Simulation summary

an O vacancy near the interface of SiO2 on Si0.75Ge0.25(001) at the in-plane lattice constant of Si (5.7 Å into the amorphous SiO2 from interface 1, total charge 0, reaction: Si-Si + HCl → Si-Cl + H-Si) was studied in r2SCAN (remark: one path at one site in one model; an end point may not be fully relaxed; may include a change elsewhere in the stack; more than one step, with one saddle converged; the reactants have a lower arrangement; only H's modes are counted; not checked against measurements), where its zero-point energy contribution to the forward reaction barrier for hydrogen (¹H) equals -0.073 eV, its ΔZPE of the forward barrier for D equals -0.052 eV, its zero-point shift of the backward barrier, protium equals -0.105 eV, its ΔZPE‡_rev (D) equals -0.074 eV, its ZPE correction to the reaction energy (H) equals 0.032 eV and its change in reaction energy due to zero-point energy, deuterated equals 0.023 eV. gaseous Pd(NH2)(hfac) (name: amido(hexafluoroacetylacetonato)palladium) was studied in B2GP-PLYP-D3(BJ)//ωB97X-D3(BJ) (remark: not checked against measurements), where its ionization energy (adiabatic) equals 8.49 eV, its vertical first electron affinity equals 1.90 eV, its electron affinity E(optimized neutral) − E(optimized anion) equals 2.38 eV and its VDE of the anion equals 3.26 eV.